Calculated properties

[r²SCAN + a Boltzmann size-effect model] Ni₂AuSn₄ (space group R3̄m), (101̄0)-oriented single crystal, current in the (101̄0) plane at 90° to [1̄21̄0], completely diffuse boundary scattering at the surfaces (remark: not checked against measurements; its bulk resistivity comes from a calculation that missed its lab check): thin-film resistivity at 295 K (5 nm thick) = 53.5 μΩ cm, thin-film resistivity at 295 K (10 nm thick) = 36.5 μΩ cm, thin-film resistivity at 295 K (20 nm thick) = 27.3 μΩ cm
[r²SCAN + a Boltzmann size-effect model] HfAu3 (space group Pmmn), (011) top surface, current in that plane and perpendicular to [100], single crystal with fully diffuse surfaces, with the a axis shorter than b (remark: not checked against measurements; its bulk resistivity comes from a calculation that missed its lab check): thin-film resistivity at 295 K (5 nm thick) = 40.2 μΩ cm, thin-film resistivity at 295 K (10 nm thick) = 31.0 μΩ cm, thin-film resistivity at 295 K (20 nm thick) = 26.4 μΩ cm